When K<sub>2</sub>CuAgHf<sub>2</sub>Se<sub>6</sub> [Amm2] is calculated with r²SCAN, the volume is 24.7 Å³/atom.
When PtCd<sub>3</sub> [I4/mmm] is calculated with r²SCAN, the volume is 18.5 Å³/atom.
When InGa2 [I4/mmm] is calculated with BEEF-vdW, the volume is 22.7 Å³/atom.
When CaAuZn<sub>3</sub> [I4mm] is calculated with vdW-DF3-opt2, the volume is 19.0 Å³/atom.